DFT results

Cu2SnTe3 (space group Imm2, orthorhombic), 6 GPa; LDA; density of electronic states g(E) within roughly 0.2 eV on either side of the Fermi level 0.105 states/eV per atom
Ti2MoB2 (space group P4/mbm, tetragonal); rev-vdW-DF2; density of electronic states g(E) within roughly 0.2 eV on either side of the Fermi level 0.509 states/eV per atom
Ag5Pd (space group P-62m, hexagonal), using the Ag5In cell parameters; SG4; density of electronic states g(E) within roughly 0.2 eV on either side of the Fermi level 0.300 states/eV per atom
LiO8 (space group Cm, monoclinic), +1.5% [010]/[100] shear strain; r2SCAN; density of electronic states g(E) within roughly 0.2 eV on either side of the Fermi level 0.281 states/eV per atom; strain energy 0.074 meV/atom; τ_shear 0.477 GPa
Zr2NbIr (space group Ama2, orthorhombic), using the Ta2NbIr cell parameters; PBEsol; density of electronic states g(E) within roughly 0.2 eV on either side of the Fermi level 0.820 states/eV per atom
Mg6PtGa2 (space group P-62m, hexagonal); optB88-vdW; density of electronic states g(E) within roughly 0.2 eV on either side of the Fermi level 0.335 states/eV per atom
Ir3In (space group Pm-3m, cubic); optB86b-vdW; density of electronic states g(E) within roughly 0.2 eV on either side of the Fermi level 1.060 states/eV per atom; Voigt–Reuss–Hill shear modulus 89.35 GPa; modulus of elasticity (Hill average) 240.8 GPa; C11 329.1 GPa; C12 230.1 GPa; C44 132.6 GPa
TaNi5 (space group Cmmm, orthorhombic); OFR2; density of electronic states g(E) within roughly 0.2 eV on either side of the Fermi level 0.828 states/eV per atom
BaLaHf2O5 (space group P4/mmm, tetragonal); PBEsol; density of electronic states g(E) within roughly 0.2 eV on either side of the Fermi level 0.199 states/eV per atom; Voigt–Reuss–Hill shear modulus 87.04 GPa; modulus of elasticity (Hill average) 219.4 GPa; C11 378.0 GPa; C12 111.2 GPa; C13 64.05 GPa
ZrHfAlC (space group P-3m1, trigonal), using the ZrNbAlC cell parameters; BEEF-vdW; density of electronic states g(E) within roughly 0.2 eV on either side of the Fermi level 0.349 states/eV per atom
TaV3CN3 (space group P4mm, tetragonal), using the TaNb3CN3 cell parameters; PBEsol; density of electronic states g(E) within roughly 0.2 eV on either side of the Fermi level 0.835 states/eV per atom; spin polarization near the Fermi level 4.18 %; highest spin magnetic moment among all atomic sites 0.857 Bohr magnetons
NiAgAl4 (space group P4/mmm, tetragonal); HSE06; density of electronic states g(E) within roughly 0.2 eV on either side of the Fermi level 0.265 states/eV per atom
Pt2Ge (space group I4/mmm), on the lattice of Pt2Si; HSE06; density of electronic states g(E) within roughly 0.2 eV on either side of the Fermi level 0.208 states/eV per atom; mean carrier speed at the Fermi energy 12.38 10⁵ m/s
LaRuC2 (space group Cmcm, orthorhombic); r2SCAN; density of electronic states g(E) within roughly 0.2 eV on either side of the Fermi level 0.523 states/eV per atom
SrRhSi6 (space group P4/mmm); HSE06; density of electronic states g(E) within roughly 0.2 eV on either side of the Fermi level 0.147 states/eV per atom
SrNiZnAl2 (space group I4mm, tetragonal), using the SrPtZnAl2 cell parameters; PBEsol; density of electronic states g(E) within roughly 0.2 eV on either side of the Fermi level 0.630 states/eV per atom